DFT results

TiSe2, sheet | PBE | work function φ 5.36 eV
ReSnS4, sheet | PBEsol | work function φ 5.50 eV
GaInSTe2, sheet | PBE (remark: doubtful) | work function φ 4.86 eV
ordered TiTe1.5S0.5, sheet | PBEsol | work function φ 5.00 eV